When the reaction O-H* + SiPh(OMe)3 → O-SiPh(OMe)2* + MeOH (first ligand exchange) on amorphous SiO2 surface with an OH density of 4.1 nm⁻² (1.45 nm² supercell) is calculated with transition-state theory on HSE06-D3(BJ)//r2SCAN+rVV10 (remark: r2SCAN+rVV10 missed its lab check on barriers; one patch of a glass that a learned potential made), the base-10 logarithm of the rate constant (s⁻¹) at 100 °C, with the adsorbed state as the initial state is -6.4, the base-10 logarithm of the rate constant (s⁻¹) at 200 °C, with the adsorbed state as the initial state is -2.4, the base-10 logarithm of the rate constant (s⁻¹) at 300 °C, with the adsorbed state as the initial state is 0.2 and the base-10 logarithm of the rate constant (s⁻¹) at 400 °C, with the adsorbed state as the initial state is 2.0. We ran r2SCAN+rVV10 on an O atom (in C9H21O3Ti; bonded to C and Ti) of the adsorbed product of the step O-H* + Ti(OiPr)4 → O-Ti(OiPr)3* + iPrOH on hydroxylated monoclinic HfO2(-111), with 2.3 terminal OH and 2.3 bridging OH per nm² (coverage 0.76 per nm²) (remark: the product may have lower forms) and found that its oxygen–carbon bond length is 1.41 angstrom, its oxygen–titanium bond length is 1.80 angstrom and its vertical distance above the highest heavy atom of the adsorbate-free surface is 2.4 angstrom. We ran HSE06 on r2SCAN geometries on a Ga atom (bonded to 4 O; 2.71 Å from the defect) at interstitial H (charge -1; as H on metal; nearest metals In at 1.9 Å, In at 2.0 Å, Ga at 2.7 Å, Ga at 2.8 Å and Zn at 3.0 Å) in a-InGaZnO4 model prepared by cooling at 3 K/ps (remark: such values missed their lab check; a learned potential made the glass; usually not the lowest form at this charge) and found that its quadrupole interaction constant C_Q of the ⁷¹Ga nucleus is -8.5 MHz. When *NH3 → *NH2 + *H over Cu(111) is calculated with r2SCAN+rVV10//rev-vdW-DF2 (remark: the same calculation in rev-vdW-DF2 missed its lab check), the reaction barrier measured from the adsorbed reactant is 1.64 eV and the transition-state level on the energy profile, with the gas-phase reactant as zero is 0.82 eV. We ran rev-vdW-DF2//r2SCAN+rVV10 on AlCl3 adsorbed on a full inhibitor layer of aniline (bound by aniline → C6H6N* + ½ H2; 1.9 per nm²) on pristine Ru(0001) (surface cell area 1.57 nm²) (remark: not checked against measurements) and found that its molecular adsorption energy (negative if bound) is -2.47 eV. When gaseous Li(acnac) (acnac: 4-methylamino-3-penten-2-onato) is calculated with PBE0-D3(BJ), the molecular dipole is 2.73 D, the HOMO level is -5.41 eV, the theoretical E_gap (HOMO-LUMO) is 4.97 eV, the zero-point correction is 404.5 kJ/mol, the S° at T = 298 K is 403 J/(mol K) and the calculated harmonic wavenumber of the strongest IR absorption band is 1565 cm⁻¹. We ran HSE06//r2SCAN+rVV10 on the reaction H(surface) + 1/2 Br2(g) → Br(surface) + 1/2 H2(g) on Si(111):H, one H on each top Si atom, after substituting Br for 5.2 H per nm² (1.15 nm² supercell) (remark: r2SCAN+rVV10 missed its lab check on metals) and found that its ΔEr averaged over coverage from 0 to this value is -1.18 eV. We ran r²SCAN on an O atom (bonded to 4 In; 3.70 Å from the defect) at interstitial H (charge -1; as a hydroxyl; nearest metals In at 2.4 Å, In at 2.5 Å, In at 2.6 Å, In at 2.7 Å and In at 2.9 Å) in amorphous In-Ga-Zn oxide (In:Ga:Zn = 10:1:1) (remark: not checked against measurements; a learned potential made the glass; the structure isn't a minimum in HSE06; it may ionize in a larger cell; metals trap two of the electrons, and in HSE06 such forms are almost never as stable as charge +1; includes a lasting rearrangement of the glass; without the cell's charged background, about 0.2 eV higher per unit of positive charge; with the core hole its sign may differ) and found that its O 1s binding energy shift in the initial-state approximation, relative to the O mean in the pristine film is 0.17 eV and its defect-induced initial-state shift in the O 1s binding energy of the same atom is -0.24 eV. When the reaction MoCl5 → MoCl4* + Cl* at a full inhibitor layer of 1,3-dimethylimidazol-2-ylidene (bound by IMe → C5H7N2* + ½ H2; 2.6 per nm²), less one molecule per cell, on pristine Mo(110) (1.54 nm² supercell, gas pressure 10 Pa) is calculated with transition-state theory on r2SCAN+rVV10 (remark: not checked against measurements; with estimated vibrations), the log10(ν / s⁻¹) of the reaction out of the adsorbed state at 400 °C is 13.2 and the log10 of the first-order rate constant for reaction of the adsorbed species, in s⁻¹, at 400 °C is 12.5. When an O atom (bonded to 2 In and 1 Ga; 2.63 Å from the defect) at interstitial H (charge -1; as H on metal; nearest metals In at 1.8 Å, In at 2.0 Å, Ga at 2.1 Å, In at 2.6 Å and In at 3.5 Å) in amorphous In-Ga-Zn oxide (In:Ga:Zn = 4:2:3) is calculated with HSE06 on r2SCAN geometries (remark: such values missed their lab check; a learned potential made the glass; usually not the lowest form at this charge), the electric quadrupole coupling constant C_Q of the O-17 nucleus is 5.70 MHz.